DFT results

r2SCAN meta-GGA gives an O atom (bonded to 1 In and 2 Ga; 3.17 Å from the defect) at interstitial H (charge -1; as H on metal; nearest metals Zn at 1.7 Å, In at 1.8 Å, Ga at 2.8 Å, In at 3.2 Å and Zn at 3.2 Å) in amorphous multicomponent oxide with In, Ga and Zn cations in a mole ratio of 1:3:2 (remark: such values missed their lab check; a learned potential made the glass; the structure isn't a minimum in HSE06; usually not the lowest form at this charge) a quadrupole coupling C_Q of ¹⁷O of 5.35 MHz and a field-gradient asymmetry η of 0.40.